Simulation summary

Calculations on BSb2Ti2Zr4 in Amm2, no. 38 (under biaxial strain of +2% in the (100) plane) with r2SCAN yield a longest distance from Zr to its first shell of neighbours of 3.119 Å and a strain normal to the (100) plane of -1.876 %.

Calculations on Fe5Al3 in Cmmm (+0.75% uniaxial strain along [001]) with MEAM (force field) yield an energy relative to the unstrained cell of 0.374 meV/atom and a uniaxial stress, positive in tension of 1.308 GPa.

With r2SCAN, we obtain for AgAlO5Sc2 in P3m1, no. 156 a mean electron effective mass of 0.62 m_e.

With HSE06, we obtain for Ag2HgS2SnTe2 in Fmm2, no. 42 a computed band gap of 0.3 eV.

Calculations on AuCuLi8 in I41/a, no. 88 ((001) plane strained biaxially by +1%, remaining dimensions unchanged) with r2SCAN yield a mean distance to the nearest neighbour of 2.741 Å, a shortest distance from Au to its first shell of neighbours of 2.792 Å and a longest distance from Au to its first shell of neighbours of 2.823 Å.

With PBEsol, we obtain for Li9NTe3 in Pm-3m, no. 221 a computed smallest direct gap of 1.821 eV.

With PBEsol, we obtain for Cs2SnF6 (cesium hexafluorostannate(IV)) in Fm-3m, no. 225 a mean electron effective mass of 0.72 m_e.

With r²SCAN+rVV10, we obtain for C22H24S4 in P-1, no. 2 a hole mass (harmonic mean over directions) of 2.193 m_e.